Simulation summary

- rhombohedral Sb$_{3}$S$_{2}$ (R$\bar{3}$m): SCAN (remark: doubtful: it includes the strain energy of another functional's geometry) ΔH$_{f}$ -0.06 eV atom⁻¹
- trigonal LuY (P$\bar{3}$m1), 2/2 SL: r²SCAN ΔH$_{f}$ 0.01 eV atom⁻¹